Computed values

ZnRh2Zr [P4/mmm, no. 123] / r2SCAN / electrons per atom (filled shells, Zr 4d): 2.9 / band centre from the Fermi level (filled shells, Zr 4d): -3.13 eV / electrons per atom (filled shells, Rh 4d): 8.5 / band centre from the Fermi level (filled shells, Rh 4d): -2.82 eV / electrons per atom (filled shells, Zn 3d): 10 / band centre from the Fermi level (filled shells, Zn 3d): -7.33 eV